{"compound": "Cd4CrTe5 (cadmium chromium telluride)", "space_group": "I-4", "method": "GGA-PBE", "magnetic moment [μB per atom]": 0.40}
{"compound": "Cs2MnBr6 (cesium manganese bromide)", "space_group": "Fm-3m", "method": "r2SCAN+U", "magnetic moment [μB per atom]": 0.00}